DFT results

DFT (r2SCAN) run on Ti6Sn2O (titanium tin oxide) in I4/mmm, No. 139, (112) facet finished: surface energy per unit area = 1.62 J/m2